[RPBE ΔSCF on r2SCAN+rVV10 geometries] bare Ir(111), C atom (bonded to H and 2 C, and to Ir of the surface; one of 2 alike) of intact adsorbed MgCp2, coverage 0.98 per nm² (remark: not checked against measurements; partly dissociated, with a bond stretched by over 18%): core-level C 1s binding-energy shift (relative to C bonded to H, 2 C and Mg in gaseous MgCp2, after adding the adsorbate-free surface's work function) = -0.54 eV
[HSE06 ΔSCF on r2SCAN+rVV10 geometries] (101) face of alpha-cristobalite SiO2 carrying 4.9 hydroxyls per square nanometre as single silanols, C atom (in C6H16NSi; bonded to 3 H and Si; one of 2 alike) of the adsorbed product of the step O-H* + SiMe3(NEt2) → O-SiMe2(NEt2)* + CH4, coverage 0.61 per nm² (remark: not checked against measurements; the product may have lower forms): core-level C 1s binding-energy shift (relative to C bonded to 3 H and Si in gaseous SiMe3(NEt2)) = 0.44 eV
[RPBE ΔSCF on r2SCAN+rVV10 geometries] clean TiN(100), C atom (bonded to 3 H and N; one of 6 alike) of intact adsorbed SiH(NMe2)3, coverage 0.86 per nm² (remark: not checked against measurements; the hole is probably overscreened in this small cell): C 1s core-level shift relative to C bonded to 3 H and N in gas-phase SiH(NMe2)3, with the work function of the adsorbate-free surface added = -1.88 eV
[HSE06 ΔSCF on r2SCAN geometries] 4H-SiC [P63mc], W on Si's site, 4H polytype, charge +2, on the Si site with 4 C at 1.88 to 1.89 Å, atom: C with 3 Si at 1.93 Å and 1 W at 1.96 Å, 2.0 Å from the defect (remark: such values missed their lab check): C 1s core-level shift relative to the same site in the perfect crystal = 1.32 eV, C 1s core-level shift with respect to the site-averaged pristine bulk value = 1.35 eV
[r2SCAN ΔSCF on r2SCAN+rVV10 geometries] Ru(0001), with a quarter layer of O in hcp hollows (2×2), C atom (bonded to 2 O and C) of intact adsorbed tBuCOOH, coverage 0.99 per nm² (remark: not checked against measurements): core-level C 1s binding-energy shift (relative to C bonded to 2 O and C in gaseous tBuCOOH, after adding the adsorbate-free surface's work function) = -1.93 eV, initial-state part of the C 1s shift (relative to C bonded to 2 O and C in gaseous tBuCOOH, after adding the adsorbate-free surface's work function) = 1.59 eV, final-state (screening) part of the C 1s shift (relative to C bonded to 2 O and C in gaseous tBuCOOH, after adding the adsorbate-free surface's work function) = -3.52 eV
[r2SCAN ΔSCF on r2SCAN+rVV10 geometries] Mo(110), with half a layer of O in threefold hollows (2×1), C atom (in C6H8Ru; bonded to H, 2 C and Ru; one of 4 alike) of reacted (benzene)(1,3-cyclohexadiene)ruthenium (split into C6H8Ru (on Mo and O) and C6H6 (with no bond to the surface)), coverage 0.89 per nm² (remark: not checked against measurements; other products may be lower): core-level C 1s binding-energy shift (relative to C bonded to H, 2 C and Ru in gaseous Ru(C6H6)(chd), 1.42, 1.43 and 2.13 Å from its heavy neighbours, after adding the adsorbate-free surface's work function) = -0.34 eV, initial-state part of the C 1s shift (relative to C bonded to H, 2 C and Ru in gaseous Ru(C6H6)(chd), 1.42, 1.43 and 2.13 Å from its heavy neighbours, after adding the adsorbate-free surface's work function) = 1.70 eV, final-state (screening) part of the C 1s shift (relative to C bonded to H, 2 C and Ru in gaseous Ru(C6H6)(chd), 1.42, 1.43 and 2.13 Å from its heavy neighbours, after adding the adsorbate-free surface's work function) = -2.04 eV
[PBEsol ΔSCF on r2SCAN+rVV10 geometries] bare W(110), C atom (bonded to H, N and C, and to W of the surface; one of 2 alike) of intact adsorbed 1,3-dimethylimidazol-2-ylidene, coverage 0.88 per nm² (remark: not checked against measurements): core-level C 1s binding-energy shift (relative to C bonded to H, C and N in gaseous IMe, after adding the adsorbate-free surface's work function) = -0.70 eV
[r2SCAN ΔSCF on r2SCAN+rVV10 geometries] NH2/NH-terminated β-Si3N4(0001) with 6.0 NH2 nm⁻² and 6.0 NH nm⁻², C atom (in C5H5Mg; bonded to H and 2 C; one of 3 alike) of the adsorbed product of the step N-H* + MgCp2 → N-Mg(C5H5)* + CpH, coverage 0.67 per nm² (remark: not checked against measurements; the product may have lower forms): C 1s BE shift from Cp2Mg vapor (reference atom: C bonded to H, 2 C and Mg) = -2.32 eV, initial-state part of the C 1s shift (relative to C bonded to H, 2 C and Mg in gaseous MgCp2) = -1.35 eV, final-state (screening) part of the C 1s shift (relative to C bonded to H, 2 C and Mg in gaseous MgCp2) = -0.97 eV
[r2SCAN ΔSCF on r2SCAN+rVV10 geometries] amorphous Al2O3 with a surface OH density of 7.2 nm⁻², C atom (in CHF2; bonded to H and 2 F, and to O of the surface) of reacted CF2 (turned into CH2F2O (with H2O from the slab, with no bond to the surface)), coverage 0.90 per nm² (remark: not checked against measurements; one small patch, and a learned potential made the glass; the surface is metastable, as it has a lower form; other products may be lower): C 1s XPS peak shift in binding energy, referenced to C with 2 bonded F neighbours in CF2 vapour = -0.73 eV, C 1s initial-state shift vs. C bound to 2 F in CF2(g) = 1.08 eV, final-state component ΔE_final of the C 1s shift from C bonded to 2 F in CF2 gas = -1.81 eV
[PBEsol ΔSCF on r2SCAN+rVV10 geometries] clean RuAl(110), C atom (bonded to 3 H and Si; one of 2 alike) of intact adsorbed SiMe2Cl2, coverage 1.00 per nm² (remark: not checked against measurements; at best metastable, as a reacted form is lower; the hole is probably overscreened in this small cell): core-level C 1s binding-energy shift (relative to C bonded to 3 H and Si in gaseous SiMe2Cl2, after adding the adsorbate-free surface's work function) = -0.80 eV
[r2SCAN ΔSCF on r2SCAN+rVV10 geometries] H-capped Si(111) with H bonded 1:1 to the top-layer Si atoms, C atom (in C5H3F6O2; bonded to H and 2 C) of reacted hexafluoroacetylacetone (enol) (turned into C5H3F6O2 (with H from the slab, on Si)), coverage 0.87 per nm² (remark: not checked against measurements; other products may be lower): C 1s core-electron binding energy shift (ΔCEBE) relative to C bonded to H and 2 C in the free Hhfac molecule = -2.37 eV, initial-state part of the C 1s shift (relative to C bonded to H and 2 C in gaseous Hhfac) = -0.94 eV, final-state (screening) part of the C 1s shift (relative to C bonded to H and 2 C in gaseous Hhfac) = -1.43 eV
[r2SCAN ΔSCF on r2SCAN+rVV10 geometries] hydroxylated monoclinic ZrO2(-111), with 4.5 bridging OH per nm², C atom (in C6H6N; bonded to H and 2 C, and to Zr of the surface) of the adsorbed product of the step OH* + aniline → NHPh* + H2O, coverage 0.75 per nm² (remark: not checked against measurements; the product may have lower forms): core-level C 1s binding-energy shift (relative to C bonded to H and 2 C in gaseous aniline, 1.39 and 1.40 Å from its heavy neighbours) = -1.40 eV, initial-state part of the C 1s shift (relative to C bonded to H and 2 C in gaseous aniline, 1.39 and 1.40 Å from its heavy neighbours) = -0.05 eV, final-state (screening) part of the C 1s shift (relative to C bonded to H and 2 C in gaseous aniline, 1.39 and 1.40 Å from its heavy neighbours) = -1.35 eV
[r2SCAN ΔSCF on HSE06 geometries] SiO2/4H-SiC(11-20) interface, C atom (bonded to 1 C at 1.47 Å and 3 Si at 1.79 to 1.82 Å; bonded to the added C; 7.3 Å into the 4H-SiC from the interface) at interstitial C (charge -2; 6.5 Å into the 4H-SiC from the interface) in a stack (remark: atoms' shifts narrowly missed their lab check; one small model of the interface): C 1s XPS chemical shift from the mean binding energy in the defect-free 4H-SiC interior = -1.74 eV
[HSE06 ΔSCF on r2SCAN+rVV10 geometries] Si0.5Ge0.5(100)-2×1 with 1 ML of H (one on every dimer atom), C atom (in C4H9O; bonded to 3 H and C) of reacted butanal (turned into C4H9O (with H from the slab, on Si)), coverage 0.82 per nm² (remark: not checked against measurements; one random arrangement of the alloy; other products may be lower): core-level C 1s binding-energy shift (relative to C bonded to 3 H and C in gaseous butanal) = -1.38 eV
[HSE06 ΔSCF on r2SCAN+rVV10 geometries] clean monoclinic HfO2(-111) slab, C atom (bonded to H and 2 C, and to Hf of the surface) of intact adsorbed acetylacetone (enol), coverage 0.76 per nm² (remark: not checked against measurements; at best metastable, as a reacted form is lower): C 1s XPS chemical shift vs. C bonded to H and 2 C in the free acetylacetone (Hacac) molecule = -0.73 eV
[PBEsol ΔSCF on r2SCAN+rVV10 geometries] bare amorphous InGaZnO4, C atom (bonded to 2 H and C, and to Zn of the surface) of intact adsorbed GaEt3, coverage 0.86 per nm² (remark: not checked against measurements; one small patch, and a learned potential made the glass; partly dissociated, with a bond stretched by over 18%; at best metastable, as a reacted form is lower): core-level C 1s binding-energy shift (relative to C bonded to 2 H, C and Ga in gaseous GaEt3) = 0.43 eV